| Compound | Symmetry | Case | Functional | Remark | Result |
|---|---|---|---|---|---|
| interstitial O near the a-SiO<sub>2</sub>/a-InGaZnO<sub>4</sub> interface | - | interface 1, 5.1 Å deep in a-InGaZnO<sub>4</sub>, charge +2 bonded to 1 O, charge 0 bonded to 1 Ga + 1 In + 1 Zn | HISS | one site in one model; includes a wider rearrangement of the stack; the defect moves or rebonds away from this site; not converged with the cell's size; its depth differs with its charge; the same calculation in HSE06 missed its lab check | U_eff = E(q+1) + E(q−1) − 2E(q) at q = +1 -0.42 eV |
| CHCCO* → CHC* + CO* on Rh(100) | - | - | r2SCAN+rVV10//rev-vdW-DF2 | not checked against measurements | ΔE<sub>rxn</sub> (species adsorbed separately) -1.10 eV |
| hydroxylated monoclinic HfO2(-111), with 2.3 terminal OH and 2.3 bridging OH per nm² | - | Ta atom (bonded to 5 F, and to 2 O of the surface) of intact adsorbed TaF5, coverage 0.76 per nm² | r2SCAN ΔSCF on r2SCAN+rVV10 geometries | its lab check passed, but had no case like this; partly dissociated, with a bond stretched by over 18%; its calibration, in a metal, may not carry over; a bond of the surface opens; less sure for a transition metal in a compound | Ta 4f7/2 core ionization energy (relative to the vacuum level of the surface with no adsorbate, calibrated using one experimental peak) 32.81 eV |
| amorphous ternary oxide containing indium and zinc in a mole ratio of 2 to 1 | - | 12 O atoms (those within 4 Å of the defect) at an O vacancy holding one H (charge +1; as H on metal; the missing O was bonded to 2 In and 1 Zn; nearest metals Zn at 1.8 Å, In at 2.1 Å, In at 2.6 Å, In at 3.7 Å and Zn at 3.8 Å) | r2SCAN meta-GGA | not checked against measurements; a learned potential made the glass; includes a lasting rearrangement of the glass; without the cell's charged background, about 0.2 eV higher per unit of positive charge | mean O 1s ΔBE (initial state, same atoms, defective minus defect-free) 0.07 eV |
| Pt<sub>2</sub>Al<sub>3</sub> | P-3m1 | free-standing (0001) slab, 1.04 nm thick,, 10 atomic planes, Al termination top and bottom, bulk-truncated d<sub>12</sub>(Al–Pt) = 0.97 Å, 300 K, I ∥ [1-100] | PBEsol on rescaled r2SCAN geometries | not checked against measurements | conductance per unit width in the ballistic limit 6.03 G₀/nm; ballistic electrical conductance divided by cross-section area 0.451 ×10¹⁵ S/m²; ballistic conductance per area normalized to the bulk value 0.927; (σ/τ)/(σ/τ)_bulk at equal constant τ 0.931 |
| adlayer of Cp on Si/Ti-terminated C54-TiSi2(131) (axes a < b < c) | - | A = 1.84 nm² | optB88-vdW//rev-vdW-DF2 | not checked against measurements; a forced packing, past saturation | ΔE<sub>f</sub> per adsorbate at 5.4 nm^-2 vs. CH<sub>4</sub>(g) and H<sub>2</sub>(g), mean 5.65 eV |
| freestanding anatase (I41/amd) TiO<sub>2</sub> (101) slab with 6 cation layers | - | (2×1) surface supercell, unpassivated, 2 Al_Ti + 1 V_O per 39 Å², dopants in the central layers | PBEsol on r2SCAN+rVV10 geometries | not checked against measurements | solution energy (taking up corundum and giving off rutile TiO2) 0.884 eV per Al; magnitude of the change in the vacuum-level step ΔE<sub>vac</sub> due to doping 0.15 eV |
| 3/4-ML Cl-covered GaN(0001) (ML = one Cl per top Ga) | - | etch step *GaCl + *N + HF(g) + H2O(g) → *GaCl-F + *N-H + H2O(g), where F is shared with Ga and Ga (HF splitting its H-F bond over GaCl and N, with H2O as the proton's relay), initial first coordination shell of one N: four Ga neighbors at 1.93, 1.94, 1.95, 1.98 Å, in-plane cell area 1.05 nm² | r2SCAN+rVV10 | not checked against measurements; other bonds change too; the polar slab has an unscreened field | pre-reaction coadsorption energy of both molecules, negative when bound -1.43 eV |
| interstitial O near the interface of SiO2 on the polar faces of 4H-SiC | - | 7.2 Å into the 4H-SiC from interface 1, the Si face, (0001), of 4H-SiC against SiO2, bonded to 1 C + 2 Si at charge +2, bonded to 4 Si at charge -2 | TASK | one site in one model; its depth differs with its charge; the same calculation in HSE06 missed its lab check | U_eff = E(q+1) + E(q−1) − 2E(q) at q = +1 0.24 eV; U_eff = E(q+1) + E(q−1) − 2E(q) at q = 0 3.90 eV |
| amorphous SiO<sub>2</sub> bearing 4.1 fluorine atoms per square nanometer | - | C atom (bonded to H, 2 C and Hf; one of 8 alike) of intact adsorbed Hf(MeCp)2Me(OMe), surface coverage 0.69 nm⁻² | r2SCAN on r2SCAN+rVV10 geometries | one small patch, and a learned potential made the glass; the surface is metastable, as it has a lower form; partly dissociated, with a bond stretched by over 18% | initial-state Bader charge of C (no core hole) -0.16 e; final-state Bader charge of C, including the core-hole charge -1.29 e; gain in QTAIM electron population of the adsorbate due to the core hole (exaggerates the charge transfer) 0.06; highest minus lowest initial-state C 1s core-level shift (CLS) among like atoms 0.27 eV |
| OH-covered a-InGaZnO<sub>4</sub> with 6.9 OH nm⁻² | - | reaction O-SiHCl2* + H2O → O-SiHCl(OH)* + HCl (co-reactant's ligand exchange; following O-H* + SiHCl3 → O-SiHCl2* + HCl; the grafted Si is bonded to one O of the surface), surface supercell of 1.16 nm² | transition-state theory on RPBE//r2SCAN+rVV10 | r2SCAN+rVV10 missed its lab check on barriers; a higher saddle may lie on the way; a lower path may exist; one patch of a glass that a learned potential made | log10 of the reaction rate per free site in s⁻¹ from the gas at 1 Torr and 100 °C -15.1; log10 of the reaction rate per free site in s⁻¹ from the gas at 1 Torr and 200 °C -11.7; log10 of the reaction rate per free site in s⁻¹ from the gas at 1 Torr and 300 °C -9.5; log10 of the reaction rate per free site in s⁻¹ from the gas at 1 Torr and 400 °C -7.9; log10 k<sub>ads</sub>→TS (k in s⁻¹) at 100 °C -6.9; log10 k<sub>ads</sub>→TS (k in s⁻¹) at 200 °C -2.9 |
| HfZrO4 | Pc | Au on Hf's site, net spin 1 μB at charge -4 and 0 μB at charge -5, in a metastable form at charge -4 | DD-r2SCAN | one charge is never the lowest (negative U); it has rearranged away from the named sites; an unsure charge correction; such values missed their lab check | relaxation energy in charge state -4, from the equilibrium geometry of charge state -5 1.08 eV; Huang-Rhys parameter for charge state -4, from the relaxed geometry of charge state -5 44; effective phonon frequency ħΩ for charge state -4 in the -4/-5 configuration coordinate diagram 20 meV; relaxation energy in charge state -5, from the equilibrium geometry of charge state -4 1.15 eV; Huang-Rhys parameter for charge state -5, from the relaxed geometry of charge state -4 44; effective phonon frequency ħΩ for charge state -5 in the -4/-5 configuration coordinate diagram 21 meV |
| amorphous InGaZnO_x (In/Ga/Zn molar ratio 2/3/1) | - | O atom (bonded to 1 In and 2 Ga at 1.87 to 2.26 Å), quenched, defect-free, sample ID 3 | HSE06 on r2SCAN geometries | such values missed their lab check; a learned potential made the glass; the sign means little, as η is near 1 | nuclear quadrupole coupling constant C_Q of ¹⁷O -3.24 MHz |
| α-quartz germania | P3<sub>1</sub>21 | Si<sub>Ge</sub>-F<sub>O</sub>, charge 0, spin 1/2, about C1 symmetry, nucleus: O with 2 Ge at 1.74 to 1.77 Å, 1.77 Å from the atom with the most spin | r2SCAN on HSE06 geometries | this charge is never the stable one | ¹⁷O NQCC -6.59 MHz; net unpaired spin inside the atomic Voronoi polyhedron 0.117 electrons |
| gas-phase dissociation FeCpMe(CO)2 → FeCpMe(CO) + CO | - | - | ωB97M-V//ωB97X-D3(BJ) | not checked against measurements | energy required to break the bond at T = 0 K 1.10 eV |
| an O vacancy near the interface of HfO2/SiO2 on Si(001) (model 2) | - | 2.0 Å into the amorphous HfO2 from interface 3, the second interface of SiO2 with HfO2, at a site bonded to 3 Hf | HSE06 hybrid DFT | one site in one model; the defect moves or rebonds away from this site | total spin magnetic moment (q = +2) 0.00 μ_B; shortest Hf-Hf distance across the vacancy in charge state +2 3.22 angstrom |
| aluminum arsenide | F-43m | Al-site Cu at the 30° As-core Shockley partial, Burgers vector 1/6⟨112⟩, line along ⟨110⟩, glide plane (111), core structure: glide set, with its core atoms paired along the line, one defect per 16.1 Å of line | HSE06 on r2SCAN geometries | not checked against measurements; includes the potential of a charged line, which depends on the cell | -1/-2 charge-state transition energy at the dislocation core, referenced to the bulk valence band edge 1.21 eV |
| zirconium orthosilicate | I4<sub>1</sub>/amd | point defect Cr<sub>Si</sub> | r2SCAN meta-GGA | - | d<sub>NN</sub>(Cr–O) at q = -2 1.88 angstrom; off-center displacement of Cr (charge state -2) 0.00 angstrom |
| niobium trialuminide | I4/mmm | yttrium diffusion via vacancies, replacing aluminum, with an aluminum-site vacancy as its partner | r2SCAN meta-GGA | not checked against measurements; activation energies built on it missed their lab check | migration barrier within the (001) plane 1.84 eV; upper limit on the migration energy for diffusion in all three dimensions 2.50 eV; maximum saddle-point energy of the dopant-moving jumps, with the lowest dopant–vacancy pair as zero 1.84 eV |
| gas-phase abstraction W((CH3)3CN)2(N(CH3)2)2 + H → W((CH3)3CN)2(CH3NCH2)(N(CH3)2) + H2 | - | - | ωB97X-D3(BJ) | - | entropy of reaction at 298 K and 1 bar 34.9 J/(mol K); reaction zero-point energy change ΔE<sub>ZPE</sub> -11.8 kJ/mol |
| Al3Hf | I4/mmm | free-standing 3.05 nm thick (112) film, D022 structure, 13 atomic layers, 300 K, current along [1-10] | PBEsol on rescaled r2SCAN geometries | not checked against measurements | ballistic conductance per unit width for a Fermi level shift of -0.2 eV 12.5 G₀/nm; ballistic conductance per unit width for a Fermi level shift of -0.1 eV 11.9 G₀/nm; ballistic conductance per unit width for a Fermi level shift of +0.1 eV 11.7 G₀/nm; ballistic conductance per unit width for a Fermi level shift of +0.2 eV 10.6 G₀/nm |
| w-aluminum nitride | - | V<sub>Al</sub>-Zr<sub>Al</sub>, charge +1, spin 3/2, about Cs symmetry, nucleus: N with 3 Al at 1.87 to 1.89 Å, with the most spin, mean of 2 alike | PBEsol on HSE06 geometries | the ground state is unsure | ¹⁴N Fermi contact hyperfine constant 7.03 MHz; nitrogen-14 anisotropic hyperfine parameter (A∥ − a)/2 10.8 MHz; ¹⁴N quadrupole coupling constant e²qQ/h 4.74 MHz; net unpaired spin inside the atomic Voronoi polyhedron 0.730 electrons |
| Bi<sub>3</sub>SbTe<sub>6</sub> | R-3m | point defect Mo<sub>i</sub>, chemically ordered alloy, growth conditions giving the lowest formation energy, Δμ(Mo) = -0.48 eV with respect to elemental Mo | r2SCAN+rVV10 with HSE06 band edges | a lower state may be missing; not checked against measurements | defect formation energy at mid-gap 2.20 eV |
| MgF2(110) | - | ligand transfer F* + Al(CH3)3 → CH3* + AlF(CH3)2, which hands CH3 to a top Mg atom (originally bonded to 5 F; already with 1 CH3 in place of as many F), 1.58 nm² cell | RPBE//r2SCAN+rVV10 | r2SCAN+rVV10 missed its lab check on barriers; no saddle was found; the barrier may be largely the molecule's release from another site; the product has a lower form | reaction barrier with respect to the adsorbed reactant 2.14 eV |
| OsAl | Pm-3m | suspended 0.45 nm diameter [110]-oriented nanowire, 5 atoms per unit cell, composition Al<sub>3</sub>Os<sub>2</sub> | RPBE on rescaled r2SCAN geometries | this method missed its lab check on elements' work functions; partly reconstructed from the ideal cut | work function 4.11 eV |
| single zinc adatom at the B-type step edge, with its triangular microfacet, on palladium (111) | - | - | r2SCAN+rVV10 | this method missed its lab check on barriers; the slab's magnetism may be an artefact | upper-terrace diffusion barrier (hopping) 0.135 eV; activation energy for adatom hopping along the foot of the step 0.314 eV; activation energy for hopping down over the step edge, starting at the upper edge 0.446 eV; ES barrier for descent by hopping, E<sub>saddle</sub>(step) − E<sub>saddle</sub>(terrace) 0.349 eV; step-descent barrier by exchange, from the upper step edge 0.265 eV; Ehrlich-Schwoebel (ES) barrier, exchange mechanism, as descent saddle minus terrace saddle 0.168 eV |
| the aqueous equilibrium [Si(C2O4)2(OH)2]²⁻ + C2H2O4 ⇌ [Si(C2O4)3]²⁻ + 2 H2O | - | ligand, in any protonation state: oxalate | PBE0-D3(BJ)/SMD//B3LYP-D4 with no outer waters | not checked against measurements, and ωB97M-V/SMD's mean absolute error on binding constants is 9.3 log units | base-10 logarithm of the equilibrium constant at 25 °C 10.4 |
| thermal MoSi<sub>2</sub> ALD cycle MoI<sub>4</sub>/purge/SiH<sub>3</sub>N(CH<sub>3</sub>)<sub>2</sub>/purge on Si-terminated hex-MoSi<sub>2</sub>(10-11) | - | doses: 10 Pa for 2 s then 100 Pa for 10 s, with 5 s purges | a mean-field microkinetic model on r2SCAN+rVV10//rev-vdW-DF2 (worse than guessing on published processes) | this model missed its lab check; growth from the precursor alone may be false; saturation is unsure, as dense layers rebuild the surface; unlimited, CVD-like growth from an endless supply of gas, with solid C favoured | net Mo GPC at 300 °C 15 atoms/nm²; net Si GPC at 300 °C 31 atoms/nm² |
| TS2 for the aqueous HCl cleavage of the Zr-N bond in the ZrF<sub>3</sub>-NH<sub>2</sub> cluster modelling an oxidized Zr nitride surface | - | 3 further explicit waters, etchant at 1 mol/L, its parts already together, a path on which the metal first binds the new group; at this point: Zr-N breaks and H transfer | B3LYP-D4/C-PCM | - | Zr–N_LG distance (LG: leaving group) 3.068 angstrom; imag. freq. (abs. value) 173 1/cm |
| In<sub>2</sub>O<sub>3</sub> with an amorphous structure | - | O atom (neighbours In at 2.09 Å (which has 6 O), In at 2.09 Å (6 O), In at 2.11 Å (5 O); 3.87 Å from the defect) at an O vacancy holding one H (charge -1; as H on metal; the missing O was bonded to 3 In; nearest metals In at 1.7 Å, In at 1.9 Å, In at 2.2 Å, In at 3.3 Å and In at 3.7 Å) | r2SCAN ΔSCF | not checked against measurements; a learned potential made the glass; the structure isn't a minimum in HSE06; it may ionize in a larger cell; metals trap two of the electrons, and in HSE06 such forms are almost never as stable as charge +1; without the cell's charged background, about 0.2 eV higher per unit of positive charge | ΔBE(O 1s) relative to the O mean in the defect-free film -0.53 eV |
| amorphous Ga-Zn oxide (Ga:Zn = 1:1) | - | H atom (neighbours Zn at 1.73 Å (which has 3 O), Zn at 1.78 Å (4 O), Ga at 2.09 Å (4 O); nearest O at 2.53 and 2.53 Å) at an O vacancy holding one H (charge +1; as H on metal; the missing O was bonded to 1 Ga and 3 Zn; nearest metals Zn at 1.7 Å, Zn at 2.0 Å, Ga at 2.1 Å, Zn at 2.9 Å and Ga at 3.4 Å) | r2SCAN meta-GGA | such values missed their lab check, which had only other elements; a learned potential made the glass | C_Q (e²qQ/h) of ²H 0.047 MHz; asymmetry η<sub>Q</sub> of the quadrupole coupling tensor 0.79 |
| atomic Co adsorbed on Co/Si-terminated CoSi(100) precovered with 15.4 Si per nm² | - | A = 1.56 nm² | RPBE//rev-vdW-DF2 | the same calculation in rev-vdW-DF2 missed its lab check on clean surfaces; the surface itself rearranges; the layer is metastable; the clean surface's cell may differ in width | shift in adsorption energy vs. the clean surface (positive if weaker) -2.15 eV |